First-principles data

When La2Ti2O7 (C2/m) is calculated with DFT (r2SCAN), the r2SCAN gap without the coupling is 4.58 eV. Measurements on La2Ti2O7 (monoclinic perovskite, P21) find a band gap of 3.8 eV.

We ran DFT (r2SCAN) on KSbI4 (C2/m) and found that its r2SCAN gap without the coupling is 1.70 eV.

We ran DFT (r2SCAN) on Y2ZrS5 (Pnma) and found that its r2SCAN gap without the coupling is 1.57 eV.

When TlAuSnS3 (P21/m) is calculated with DFT (r2SCAN), the r2SCAN gap without the coupling is 0.94 eV.

When Sr3GeO (Pnma) is calculated with DFT (r2SCAN), the r2SCAN gap without the coupling is 0.56 eV.

When Zn2SnSiN4 (I-4) is calculated with DFT (r2SCAN), the r2SCAN gap without the coupling is 1.84 eV.

When RbSrIrCl6 (P312) is calculated with DFT (r2SCAN), the r2SCAN gap without the coupling is 2.55 eV.

We ran DFT (r2SCAN) on Sr3Ir2H12 (P-3m1) and found that its r2SCAN gap without the coupling is 3.84 eV.

When Cs2TeBr2F4 (I4/mmm) is calculated with DFT (r2SCAN), the r2SCAN gap without the coupling is 2.69 eV.

We ran DFT (r2SCAN) on C10H11NO2S (P-1) and found that its r2SCAN gap without the coupling is 2.70 eV.

When C11H20N2O (P21) is calculated with DFT (r2SCAN), the r2SCAN gap without the coupling is 4.98 eV.

When Li2(SH)(SeH) (Pmc21) is calculated with DFT (r2SCAN), the r2SCAN gap without the coupling is 3.49 eV.

When TlLaSe2 (R-3m) is calculated with DFT (r2SCAN), the r2SCAN gap without the coupling is 1.89 eV.

When Sr4Ti5Si4O22 (C2/m) is calculated with DFT (r2SCAN), the r2SCAN gap without the coupling is 2.42 eV.

When Bi2Mg4O9 (P-3c1) is calculated with DFT (r2SCAN), the r2SCAN gap without the coupling is 1.85 eV.

We ran DFT (r2SCAN) on Cs3IF2 (Immm) and found that its r2SCAN gap without the coupling is 4.81 eV.

When Sr2H3B5O11 (C2) is calculated with DFT (r2SCAN), the r2SCAN gap without the coupling is 6.18 eV.

We ran DFT (r2SCAN) on Tl3La3HfS8 (R-3m) and found that its r2SCAN gap without the coupling is 1.62 eV.

When Y3NbO7 (P-1) is calculated with DFT (r2SCAN), the r2SCAN gap without the coupling is 3.41 eV.

When Zn2Ti3O8 (R-3m) is calculated with DFT (r2SCAN), the r2SCAN gap without the coupling is 2.38 eV.

We ran DFT (r2SCAN) on CsMg2In2Cl7 (R32) and found that its r2SCAN gap without the coupling is 3.59 eV.

We ran DFT (r2SCAN) on CsCl4 (P21/c) and found that its r2SCAN gap without the coupling is 2.81 eV.

We ran DFT (r2SCAN) on MgSn2O3 (Pnma) and found that its r2SCAN gap without the coupling is 1.28 eV.

When RbNaLiP (R3m) is calculated with DFT (r2SCAN), the r2SCAN gap without the coupling is 0.39 eV.

We ran DFT (r2SCAN) on C14H10CdN6Zn (Cccm) and found that its r2SCAN gap without the coupling is 4.30 eV.

When Fr2Al2Sb2O7 (P-3m1) is calculated with DFT (r2SCAN), the r2SCAN gap without the coupling is 4.06 eV.

When LiAgSe (Pmn21) is calculated with DFT (r2SCAN), the r2SCAN gap without the coupling is 1.04 eV.

We ran DFT (r2SCAN) on RbNaInCl3 (P21/m) and found that its r2SCAN gap without the coupling is 3.64 eV.

We ran DFT (r2SCAN) on NaHfAsSe (R3m) and found that its r2SCAN gap without the coupling is 0.71 eV.

When C20H22N2O (P1) is calculated with DFT (r2SCAN), the r2SCAN gap without the coupling is 3.49 eV.

We ran DFT (r2SCAN) on LiAcPH (P4/nmm) and found that its r2SCAN gap without the coupling is 1.02 eV.

We ran DFT (r2SCAN) on KBaB5O9 (P21/c) and found that its r2SCAN gap without the coupling is 5.53 eV.